First-principles data

r²SCAN+rVV10 run on HCOOH adsorbed on fluorinated rutile TiO2(110), with 5.2 terminal F and 5.2 bridging F per nm², coverage 0.87 per nm², intact (remark: the surface is metastable, as it has a lower form) finished: shortest O-Ti bond length between adsorbate and surface = 2.15 angstrom, shortest donor-H-to-acceptor distance in O-H···F hydrogen bonds from the adsorbate = 1.56 angstrom, largest change in carbon-oxygen bond length on adsorption = -0.056 angstrom, largest change in oxygen-hydrogen bond length on adsorption = 0.028 angstrom, largest change in carbon-hydrogen bond length on adsorption = -0.005 angstrom